DFT results

When an I atom (in H2ISi; bonded to Si) of reacted SiH2I2 (split into H2ISi (on As) and I (on Ga)) on clean GaAs(110) (coverage 0.74 per nm²) is calculated with r²SCAN+rVV10 (remark: other products may be lower), the d(I–Si) is 2.49 Å and the perpendicular height above the outermost heavy atom of the adsorbate-free substrate is 1.9 Å.